Simulation summary

When monoclinic FeCo2Pt3 (C2/m, No. 12) is calculated with GGA-PBE, the ΔE_f is -0.14 eV/atom.
We ran GGA-PBE on Pd(111) surface (4.5 Å slab) (remark: doubtful) and found that its density of states within about 0.2 eV of the Fermi energy is 2.427 states/eV per atom.
When tetragonal Zn2BVAs4(100) surface (I-4, No. 82) (13.4 Å slab) is calculated with PET-OMAD-S (machine-learned potential), the γ_surf is 0.96 J/m2.
When TiSiC2 (P3m1) (under -1.5% of biaxial strain in the (0001) plane (on the ordered crystal's own axes)) is calculated with revTPSS, the calculated largest gap near E_F is 1.007 eV and the calculated E_gap (HOMO-LUMO) is 1.007 eV.